Computed values

Task: estimate the r2SCAN+rVV10//rev-vdW-DF2 result for the dissociation step *Ru(CO)2 → *Ru(CO) + *CO on O/Ru(0001) with 11.8 O atoms per nm² already on the surface (1.02 nm² cell) (remark: this method puts whole depositions too far uphill).
Answer: ΔE_rxn (species adsorbed separately) -0.02 eV

Q: What does optB88-vdW//rev-vdW-DF2 give for BOH* → OH* + B* on Mo(321) (remark: not checked against measurements)?
A: The ΔE_rxn (species adsorbed separately) is -0.33 eV.

Q: What does rev-vdW-DF2 give for COH* → CO* + H* on Rh(111) (remark: not checked against measurements)?
A: The ΔE_rxn (species adsorbed separately) is -0.71 eV.

Q: What does optB88-vdW//r2SCAN+rVV10 give for the reaction O-H* + Hf(MeCp)2Me(OMe) → O-Hf(MeCp)2(OMe)* + CH4 (Hf(MeCp)2Me(OMe) = methoxo(methyl)bis(methylcyclopentadienyl)hafnium) at a full inhibitor layer of trimethoxy(propyl)silane (bound by Si(nPr)(OMe)3 + H* → SiC5H13O2* + CH4O; 2.8 per nm²), less one molecule per cell, on amorphous SiO2 surface with an OH density of 4.1 nm⁻² (1.45 nm² cell) (remark: not checked against measurements; a spectator ligand has slipped on or left its metal; one patch of a glass that a learned potential made; the slab has a lower form)?
A: The reaction energy from the separated reactants to the adsorbed products is -1.90 eV.

Task: estimate the rev-vdW-DF2//r2SCAN+rVV10 result for the reaction Cl* + H* → HCl(g) (recombinative desorption) at two bonded surface atoms (Si-Cl and Si-H) on H-covered Si(110) surface, apart from the reacting sites (1.25 nm² cell) (remark: not checked against measurements).
Answer: reaction energy ΔEr to the isolated products 2.85 eV, surface reaction energy excluding product desorption 2.57 eV and E_des of the gaseous product 0.28 eV